First-principles data

We ran G0W0+BSE on AgLiWO4 (I-4) and found that its binding energy of the lowest zero-momentum exciton is 1.376 eV, its lowest bright exciton energy is 4.251 eV and its RI at 589 nm (incl. excitons) is 1.864. We ran HSE06+BSE on SiF₄ (#15) ((001) in-plane biaxial strain of +2%, no out-of-plane cell relaxation) and found that its binding energy of the lowest zero-momentum exciton is 3.389 eV, its lowest bright exciton energy is 7.967 eV and its RI at 589 nm (incl. excitons) is 1.347. When monoclinic benzene (C₆H₆) (#14) is calculated with HSE06+BSE, the binding energy of the lowest zero-momentum exciton is 2.206 eV and the RI at 589 nm (incl. excitons) is 1.884. We ran HSE06+BSE on montroydite (HgO) (-0.8% [010] uniaxial strain) and found that its binding energy of the lowest zero-momentum exciton is 0.400 eV. When C₂H₁₂Ga₂N₂ (#14) (0.5 GPa) is calculated with HSE06+BSE, the binding energy of the lowest zero-momentum exciton is 1.175 eV, the lowest bright exciton energy is 5.005 eV and the RI at 589 nm (incl. excitons) is 1.840. When C₂Br₃N (#36) (3 GPa) is calculated with G0W0+BSE, the binding energy of the lowest zero-momentum exciton is 1.209 eV, the lowest bright exciton energy is 4.704 eV and the RI at 589 nm (incl. excitons) is 1.857. When PbHfO₃ (#148) is calculated with G0W0+BSE, the binding energy of the lowest zero-momentum exciton is 0.637 eV, the lowest bright exciton energy is 4.511 eV and the RI at 589 nm (incl. excitons) is 2.232. We ran G0W0+BSE on C₄Cl₄S₃ (#2) (3 GPa) and found that its binding energy of the lowest zero-momentum exciton is 1.300 eV and its RI at 589 nm (incl. excitons) is 2.104.